First-principles data

## tetragonal lithium gallate (space group #123), uniaxial [001] strain of -1.6%
LDA results
minimum optical phonon frequency ω_min at the Γ point (imaginary modes negative): 106.0 1/cm

## HfZrMo4 (space group F-43m), at 15 GPa
PBEsol results
minimum optical phonon frequency ω_min at the Γ point (imaginary modes negative): 153.6 1/cm